Calculated properties

a-B47N47H6 (ρ = 2.280 g/cm³) | r²SCAN+rVV10 (remark: a learned potential made the glass) | Young's modulus 178 GPa | mean number of nearest neighbours 3.10 | bond length averaged over all bonds 1.459 Å | formation energy relative to the pure elements -0.920 eV atom⁻¹ | pressure (p) 3.5 GPa
a-Ge13.5Si20S66.5 (at.%) | a learned potential | ρ 1.853 g/cm^3 | number density of atoms 30.38 atoms/nm³ | mean number of nearest neighbours per atom 2.682
a-(ZnO)0.62(WO3)0.2(GeO2)0.18 | r²SCAN with HSE06's shift (remark: a learned potential made the glass) | calculated optical band gap (Tauc) 4.14 eV | refractive index n at λ = 633 nm 1.967
a-Ge22Te28Se25S25 (at.%) | r²SCAN+rVV10 (remark: a learned potential made the glass) | ρ 4.178 g/cm^3 | Young's modulus 14.8 GPa | mean number of nearest neighbours 2.47 | bond length averaged over all bonds 2.416 Å | formation energy relative to the pure elements -0.124 eV atom⁻¹
a-Si0.45Y0.29Al0.17B0.09O1.15N0.383 | r²SCAN with HSE06's shift (remark: a learned potential made the glass) | calculated optical band gap (Tauc) 5.03 eV | refractive index n at λ = 633 nm 1.804
a-Si0.51Y0.3Al0.19O0.877N0.585 | r²SCAN with HSE06's shift (remark: a learned potential made the glass) | calculated optical band gap (Tauc) 4.75 eV | refractive index n at λ = 633 nm 1.912
Ca70Mg25La5 amorphous alloy (at.%) | r2SCAN (remark: a learned potential made the glass) | ρ 1.804 g/cm^3 | mean number of nearest neighbours 12.3 | bond length averaged over all bonds 3.758 Å | formation energy relative to the pure elements 0.0349 eV atom⁻¹
amorphous Si83B17 oxynitride with 60% N | r2SCAN (remark: a learned potential made the glass) | ε(0) 6.46